First-principles data

Q: What does r2SCAN on r2SCAN+rVV10 geometries give for a surface Hf atom (bonded to 5 F and 2 O, and to C of the adsorbate; 0.8 Å below the adsorbate-free surface's top heavy atom) beside intact adsorbed MgCp2 on fluorinated monoclinic HfO2(-111), with 18.3 F per nm² (coverage 0.76 per nm²) (remark: the surface is metastable, as it has a lower form; partly dissociated, with a bond stretched by over 18%; a bond of the surface opens)?
A: The Bader charge of Hf (ground state) is 2.69 e.